First-principles data

- HfTa2NbN4 (space group P-6m2, No. 187), +1.2% biaxial strain parallel to (0001): PBEsol strain along the (0001) plane normal -0.601 %